DFT results

Within harmonic transition-state theory on r²SCAN+rVV10//rev-vdW-DF2, CH₃NC(CH₃)O* + O* -> CH₃C(O)NCH₂* + OH* on Ni (111) (remark: the same calculation in rev-vdW-DF2 missed its lab check on barriers; the program warned about an electronic state) is found to have a 200 °C forward rate constant per site at unit coverages, log10(k/s⁻¹) of 0.1, a 300 °C forward rate constant per site at unit coverages, log10(k/s⁻¹) of 2.2, a 400 °C forward rate constant per site at unit coverages, log10(k/s⁻¹) of 3.8 and a 300 °C reverse rate constant per site at unit coverages, log10(k/s⁻¹) of 2.2. Within harmonic transition-state theory on rev-vdW-DF2, the elementary step *SiHCl₃ → *SiCl₃ + *H on Si-terminated C54-TiSi₂(111) in the presence of 8.8 preadsorbed CH₃ per nm² (A = 1.36 nm²) (remark: this method missed its lab check on clean surfaces' barriers; the surface itself rearranges; the barrier may be too high, as the path starts above the reactants' lowest state; the layer rearranges into a higher form than its reference, and a lower one may exist; may include a further rebuilding of the surface; a lower path, on which other bonds change too, may exist; the barrier may be too low, as DFT didn't follow the whole path; may be too fast, as any rise to the separated fragments isn't counted) is found to have a log10 of the forward rate constant in s⁻¹ at 200 °C of -3.1, a log10 of the forward rate constant in s⁻¹ at 300 °C of -0.3 and a log10 of the forward rate constant in s⁻¹ at 400 °C of 1.6.